Sc5GeTe4 (space group #87) was studied in r2SCAN, where its density equals 5.42 g/cm³, its energy above competing phases equals 26 meV/atom, its cohesive energy equals 4.58 eV/atom and its states at Fermi level equals 0.64 per eV per atom.